| Formula | Symmetry | Case | Theory | Remark | Result |
|---|---|---|---|---|---|
| amorphous InGaO_x (In/Ga = 1/5) | - | O atom (bonded to 1 In and 2 Ga; 2.86 Å from the defect) at an O vacancy (charge 0; the missing O was bonded to 4 Ga; nearest metals Ga at 1.5 Å, Ga at 2.0 Å, Ga at 2.3 Å, Ga at 2.4 Å and Ga at 3.3 Å) | r2SCAN meta-GGA | such values missed their lab check; a learned potential made the glass | quadrupole coupling C_Q of ¹⁷O 6.07 MHz; field-gradient asymmetry η 0.31 |
| ZB AsGa | - | Pt on the Ga site, charge -2, spin 1/2, about Cs symmetry, nucleus: Ga with 4 As at 2.43 to 2.47 Å, 3.84 Å from the atom with the most spin, mean of 2 alike | PBEsol on HSE06 geometries | - | net spin on the atom (in its Voronoi cell) 0.027 electrons |
| 4H-SiC(000-1) (top C atoms each bonded to one H) after replacing 1.0 H/nm² with Br | - | 0.98 nm² cell | HSE06//r2SCAN+rVV10 | on the hexagonally stacked one of this polytype's two terraces; r2SCAN+rVV10 missed its lab check on level shifts | highest occupied level of the slab's upper half (relative to vacuum) -4.93 eV; lowest unoccupied level of the slab's upper half (relative to vacuum) -1.55 eV |
| reaction Sc(Me-amd)Cp2* → Sc(CH3NC(CH3)NCH2)Cp2* + H* on Al/Sc-terminated Al3Sc(111) precovered with 3.4 C2H5 per nm² | - | 2.03 nm² cell, Me-amd: N,N'-dimethylacetamidinate | harmonic transition-state theory on optB88-vdW//rev-vdW-DF2 | the same calculation in rev-vdW-DF2 missed its lab check on clean surfaces' barriers; may be too fast, as any rise to the separated fragments isn't counted | log10 of the forward rate constant in s⁻¹ (200 °C) 0.6; log10 of the forward rate constant in s⁻¹ (300 °C) 2.6; log10 of the forward rate constant in s⁻¹ (400 °C) 4.1; log10 of the reaction probability per collision from the gas (300 °C, if the layer doesn't block it) -7.7 |
| melt-quenched amorphous InGaZnO4 (quench rate 3 K/ps) | - | O atom (bonded to 1 In, 2 Ga and 1 Zn; 2.93 Å from the defect) at an O vacancy with one H 2.9 Å away (charge -1; as H on metal; the missing O was bonded to 3 In; the metals nearest to the vacant site are In at 1.9 Å, In at 1.9 Å, In at 2.0 Å, Zn at 2.9 Å and Ga at 3.5 Å) | r2SCAN meta-GGA | not checked against measurements; a learned potential made the glass; metals trap two of the electrons, and in HSE06 such forms are almost never as stable as charge +1; includes a lasting rearrangement of the glass; without the cell's charged background, about 0.2 eV higher per unit of positive charge; with the core hole its sign may differ | initial-state O 1s binding-energy shift (relative to its element's mean in the defect-free film) 0.14 eV; initial-state O 1s binding-energy shift (relative to the same atom without the defect) 0.06 eV |
| water-induced splitting of the Si–N linkage of Si(OH)3-NHSiH3 (a molecular model of silicon nitride) in aqueous media | - | no further explicit waters, etchant at 1 mol/L, direct path with no adduct | LC-ωPBE-D3(BJ)/SMD//B3LYP-D4 | this method missed its lab check; ωB97M-V's Si-N barriers are far below those from measured etch rates | Gibbs energy barrier at 25 °C (largest rise from the reactants or any minimum reached first) 131.6 kJ/mol; log10 of the Eyring rate per bond in s⁻¹ (25 °C, in pure water) -10.3 |
| β-Si3N4(0001) slab capped with 6.0 NH2/nm² and 6.0 NH/nm² | - | etch step (*N)SiF3 + COF2(g) → *N(COF) + SiF4(g) (COF2 breaking the last Si-N back bond; once the site has reacted with 2 HF; the site also has a dative bond), 1.50 nm² cell | r2SCAN+rVV10 | not checked against measurements; other bonds change too; the reference surface relaxed to a lower form | reaction energy (from the separated reactants to the separated products) -1.09 eV |
| a-SiO2 (1.4 free OH nm⁻²) | - | etch step (*O)2Si(OH)2 + H2O(g) → (*O)Si(OH)3 + *OH (H2O breaking the Si-O back bond; once the site has reacted with 1 H2O), at the Si that starts bonded to O at 1.61, O at 1.62, O at 1.63 and O at 1.63 Å, whose 1.63 Å bond breaks, 1.45 nm² cell | r2SCAN+rVV10 | one patch of a glass that a learned potential made; one site of one small amorphous model; the surface is metastable, as it has a lower form; charges from the smooth valence density | Bader charge of the reacting Si atom at the transition state 3.23 e; Bader charge of the reacting H atom at the transition state 0.69 e |
| reaction Ru(acac)2* → Ru(acac)* + acac* on Al/Ru-terminated RuAl(110) | - | acac: acetylacetonate | optB88-vdW//rev-vdW-DF2 | the same calculation in rev-vdW-DF2 missed its lab check; a much lower path may exist; DFT didn't follow the whole path | activation barrier from the adsorbed reactant 1.68 eV |
| Pt diffusing along the (10-11)[1-210] STGB of hcp Ru | - | - | RPBE | the same calculation in r2SCAN missed its lab check | segregation energy from its most stable site in bulk Ru (negative if bound) -0.06 eV |
| wurtzite ZnO | P63mc | Ag on Zn's site next to S on O's site, charge 0, spin 1/2, about C3v symmetry | DD-PBE0 on HSE06 geometries | - | net spin on all the Ag atoms 0.35 electrons; net spin on all the O atoms 0.30 electrons; net spin on all the S atoms 0.32 electrons; net spin on all the Zn atoms 0.03 electrons |
| amorphous multicomponent oxide with In, Ga and Zn cations in a mole ratio of 1:1:2 | - | Zn atom (bonded to 4 O; 2.84 Å from the defect) at an O vacancy with one H 3.4 Å away (charge -1; as H on metal; the missing O was bonded to 1 Ga and 3 Zn; the metals nearest to the vacant site are Zn at 1.5 Å, Ga at 1.6 Å, Zn at 2.8 Å, Zn at 3.3 Å and Zn at 3.4 Å) | LAK on r2SCAN geometries | such values missed their lab check; a learned potential made the glass; metals trap two of the electrons, and in HSE06 such forms are almost never as stable as charge +1 | quadrupole coupling C_Q of ⁶⁷Zn 18.8 MHz |
| Rh(CH2CHCHCH2)Cp adsorbed on Rh(111) precovered with 5.7 NH per nm² | - | 1.57 nm² cell | optB88-vdW//rev-vdW-DF2 | the same calculation in rev-vdW-DF2 missed its lab check on clean surfaces | formation energy (against Rh(CH2CHCHCH2)Cp(g)) -1.05 eV; change in adsorption energy from the clean surface (positive if weaker) 1.75 eV |
| Mo3Al | Pm-3n | randomly placed interstitial O atoms, 12.0 per 100 lattice sites | LDA on PBEsol geometries | - | density of states at the Fermi level 0.53 states/(eV atom) |
| hydroxylated m-HfO2(-111) surface (OH coverage: 2.3 nm⁻² terminal, 2.3 nm⁻² bridging) | - | band of the Hf-O stretch of OH bonded to Hf (mixed with the motion of the slab's own bonds; torsion of OH bonded to Hf; one mode per cell) at the reacting site before the step O-H* + HfCl4 → O-HfCl3* + HCl, 1.3 nm² cell | r2SCAN+rVV10 | less sure, as it couples to atoms that were held | share of the named motion in the band 54 % |
| 16-formula-unit rock-salt MgO supercell with 2 Al_Mg and 1 V_Mg | - | lowest arrangement found, stress-free, space group I4/mmm | r2SCAN+rVV10 | not checked against measurements | mean bond length of Mg 2.081 Å; shortest bond of Mg 1.957 Å; effective coordination number of Mg 5.9; largest displacement of Mg from its ideal site 0.06 Å; mean bond length of Al 1.930 Å; shortest bond of Al 1.838 Å |